hydroxylated α-Al2O3(0001) with a bridging OH density of 15.3 nm⁻², band of the O-H stretch of hydrogen-bonded OH bonded to two Al (2 modes per cell) at the reacting site before the step O-H* + Hf(MeCp)2Me(OMe) → O-Hf(MeCp)2(OMe)* + CH4, 1.4 nm² cell by rev-vdW-DF2 (remark: not checked against measurements) => per-cell infrared absorption intensity for light polarized normal to the surface 0.4 km/mol
near-interface Si dangling-bond defect backed by one N and two C at nitrided SiO2 on 4H-SiC(11-20), 0.6 Å into the 4H-SiC from interface 2, total charge 0, reaction: Si• + H2 → Si-H + H by HSE06 (remark: one path at one site in one model; a doubtful saddle; no saddle lies above both ends; this method missed its lab check) => Ea (forward) 0.49 eV
bare α-quartz SiO2(0001), closed by siloxane bridges, band of the antisymmetric C-H stretch of CH3 bonded to N (the 3rd highest in wavenumber of 4 such; 2 modes per cell) at the reacting site after the step Hf(NEtMe)4 → Hf(NEtMe)3* + NEtMe*, 1.4 nm² cell by r²SCAN+rVV10 (remark: such values missed their lab check in r2SCAN+rVV10; the product may have lower forms) => intensity-weighted average harmonic wavenumber 3070 1/cm, ν_anh (Morse estimate) 2942 1/cm, harmonic wavenumber ν̃ of the deuterated analogue (D instead of H) 2269 1/cm
loss of one H atom from adsorbed N2H4 to the Ru(10-15) surface, leaving NH2NH* and H* by harmonic transition-state theory on r²SCAN+rVV10//rev-vdW-DF2 (remark: the same calculation in rev-vdW-DF2 missed its lab check on barriers) => log₁₀ of the forward rate constant kf (s⁻¹) at 200 °C 7.3, log₁₀ of the forward rate constant kf (s⁻¹) at 300 °C 8.3, log₁₀ of the forward rate constant kf (s⁻¹) at 400 °C 9.1, log10 of the reverse rate constant in s⁻¹ at 300 °C, per site at unit coverages 2.3, log10 of the reactive sticking coefficient at 300 °C 0.0
clean (110) surface of RuAl, P atom (bonded to 3 H, and to Ru of the surface) of intact adsorbed PH3, coverage 1.00 per nm² by r²SCAN on r²SCAN+rVV10 geometries (remark: at best metastable, as a reacted form is lower) => net Bader charge of the phosphorus atom in the ground state 1.57 e, final-state Bader charge of P, including the core-hole charge 0.24 e, ΔN_Bader of the adsorbate (core-hole state minus ground state, overestimates charge transfer) 0.77
c-Si, Fe(i) defect, charge +1, spin 3/2, about C3v symmetry, nucleus: Si with 4 Si at 2.33 to 2.35 Å, 4.8 Å from the atom with the most spin by PBEsol on HSE06 geometries (remark: the isotropic part lacks core polarization) => ²⁹Si Fermi contact term -0.52 MHz, anisotropic ²⁹Si hyperfine constant b (A∥ = a + 2b) -1.46 MHz
clean Mo(110), reaction MoO2Cl2 → MoOCl2* + O* at a full inhibitor layer of acetylacetone (enol) (bound by Hacac → C5H7O2* + ½ H2; 3.3 per nm²), 1.54 nm² cell by optB88-vdW//r²SCAN+rVV10 (remark: not checked against measurements; from a constrained structure, not a true saddle; the inhibitors move aside, over an unknown barrier; the top may be a constrained point on the way into the layer) => apparent activation energy relative to the separated reactants -0.04 eV, increase in TS energy caused by the inhibitor, relative to the uninhibited surface, each at its best site 4.59 eV
bixbyite In2O3, Au(In) defect, S6-symmetric In site, charge +2, no free-carrier scattering, 1e20 defects/cm³ by r²SCAN + T-matrix and Boltzmann transport (remark: this method missed its lab check on dopants that give free carriers) => mode-averaged phonon scattering rate at 0.5 THz due solely to defect-induced mass disorder 0.0083 ns⁻¹, mode-averaged phonon scattering rate at 1 THz due solely to defect-induced mass disorder 0.15 ns⁻¹, mode-averaged phonon scattering rate at 1.5 THz due solely to defect-induced mass disorder 1.0 ns⁻¹, mode-averaged phonon scattering rate at 2 THz due solely to defect-induced mass disorder 5.7 ns⁻¹, mode-averaged phonon scattering rate at 3 THz due solely to defect-induced mass disorder 35 ns⁻¹, mode-averaged phonon scattering rate at 4 THz due solely to defect-induced mass disorder 28 ns⁻¹